First-principles data

Within r2SCAN+rVV10, BaMgZr2Se6 (P-31m) is found to have a density of 4.56 g/cm³, an energy above competing phases of 57 meV/atom and a cohesive energy of 4.91 eV/atom. cubic K2MnO4 (potassium manganate) (#227) was studied in r2SCAN+U, where its density equals 2.90 g/cm³. As measured, K2MnO4 (Pnma) has a density of 2.8 g/cm³ (296 K). Within r2SCAN+U, VO2(B) (C2/m) is found to have a density of 4.04 g/cm³ and a states at Fermi level of 0.25 per eV per atom. In the lab, it shows a density of 4.05 g/cm³ (VO2(B)). orthorhombic ordered Ba0.5Sr0.5ZrO3 (#44) was studied in r²SCAN, where its density equals 5.80 g/cm³, its energy above competing phases equals 13 meV/atom and its cohesive energy equals 6.81 eV/atom. iron vanadate-II was studied in PBE+U, where its density equals 3.80 g/cm³. Experiment gives FeVO4 (P-1) a density of 3.68 g/cm³. Within r²SCAN, hexagonal lutetium thorium tantalum oxide (LuThTaO6) (#174) is found to have a density of 11.52 g/cm³, an energy above competing phases of 289 meV/atom and a cohesive energy of 7.38 eV/atom. Within r2SCAN+rVV10, tetragonal rubidium strontium chloride (RbSr2Cl5) (#140) is found to have a density of 3.27 g/cm³, an energy above competing phases of 37 meV/atom and a cohesive energy of 4.17 eV/atom. Within r2SCAN+rVV10, PaUO5 (Ima2) is found to have a density of 10.79 g/cm³ and a cohesive energy of 7.53 eV/atom. monoclinic ordered PdBr0.4Cl1.6 (#12) was studied in r2SCAN+rVV10, where its density equals 4.78 g/cm³, its energy above competing phases equals 7 meV/atom and its cohesive energy equals 3.02 eV/atom. Within r²SCAN, KMn2AsS (I4mm) is found to have a density of 3.71 g/cm³, an energy above competing phases of -20 meV/atom and a cohesive energy of 3.56 eV/atom. orthorhombic LuIr2Ga intermetallic (#63) was studied in r²SCAN, where its density equals 15.35 g/cm³, its cohesive energy equals 6.04 eV/atom and its states at Fermi level equals 0.49 per eV per atom. Within r2SCAN+rVV10, monoclinic lanthanum niobium rhenium nitride (La2NbReN6) (#7) is found to have a density of 8.19 g/cm³, an energy above competing phases of 5 meV/atom and a cohesive energy of 6.42 eV/atom.